Calculations on Ag2CdPbSe2Te2 [Fmm2, orthorhombic] with DFT (r2SCAN) yield a theoretical density of 6.206 g/cm3, a mean nearest-neighbour (NN) spacing of 2.689 Å, a unit-cell parameter a of 8.813 Å, a lattice parameter b of 9.062 Å, a lattice parameter c of 12.71 Å and a ⟨dNN⟩ (Pb site, 4-fold coordination) of 2.809 Å.
Calculations on MgCd2Zn2Se5 [Imm2] (on the lattice of MgCd2Zn2S5) with DFT (PBEsol) (remark: without LO-TO splitting) yield a top zone-centre optical mode of 375 cm^-1.
With DFT (PBEsol), we obtain for SrHfO3 (strontium hafnate) [Cmcm, orthorhombic] (+3% biaxial strain in the (010) plane) a mean atomic volume of 14.1 Å3/atom.
With DFT (PBEsol), we obtain for GeLi2SSe3Sn [Cm, monoclinic] (+0.8% biaxial strain in the (100) plane) a mean atomic volume of 22.9 Å3/atom.
Calculations on SnSi4 [C2/m] (on the lattice of GeSi4) with hybrid DFT (HSE06) yield a theoretical band-gap energy of 0.49 eV.
With DFT (LDA), we obtain for NZr2 [R-3m, rhombohedral] a formation energy per atom of -1.49 eV atom⁻¹.
Calculations on RbPtO6Cl [P312] with SevenNet-0 (machine-learned potential) yield an arithmetic mean of the Voigt and Reuss shear moduli of 25.70 GPa, a VRH Young's modulus of 67.71 GPa, a C11 of 153.2 GPa, a C12 of 83.52 GPa, a C13 of 25.85 GPa and a C33 of 63.38 GPa.
Calculations on In4Al2As3Sb3 [P3m1] with PET-MAD-S 1.6 (machine-learned potential) yield a min. optical phonon freq. at Γ (imag. as negative) of 26.10 cm^-1.
With DFT (r2SCAN), we obtain for PdF2-type magnesium fluoride (at 2 GPa) a min. optical phonon freq. at Γ (imag. as negative) of 126.4 cm^-1, an average κL at 300 K of 11.27 W/mK and a mean κ_lat of the monoisotopic crystal at T = 300 K of 11.39 W/mK. In experiments on MgF2 (P42/mnm) at ambient pressure, the thermal conductivity is 0.151 W/(cm K) (293 K).
Calculations on CNNb2Ta2 [P3m1, trigonal] (+1% biaxial strain in the (0001) plane) with r2SCAN+SOC yield a DOS within ~0.2 eV of EF of 0.377 states/eV per atom, an E_strained − E_unstrained of 3.835 meV per atom and an avg. in-plane stress (+ = tension) of 4.491 GPa.
With DFT (r2SCAN), we obtain for AlGe2Sb [I-42d] (+1.6% biaxial strain in the (001) plane) a theoretical band-gap energy of 0.33 eV.
Calculations on Cu6MoTi [P4/mmm, tetragonal] with HISS yield a theoretical band-gap energy of 0.00 eV.
With DFT (r2SCAN), we obtain for rock-salt SrO [Fm-3m] (-0.8% uniaxial strain along [111]) an E_strained − E_unstrained of 0.474 meV per atom and a uniaxial tensile stress (negative in compression) of -1.096 GPa.
With DFT (r2SCAN), we obtain for MgNi2In [P63/mmc] a formation energy per atom of -0.15 eV atom⁻¹.
Calculations on Cu2MgO4 [I41/amd, tetragonal] with DFT (LDA) yield a theoretical band-gap energy of 0.40 eV.
Calculations on LaTi2Al4 [I4/mmm] with TPSS yield a formation energy per atom of -0.36 eV atom⁻¹.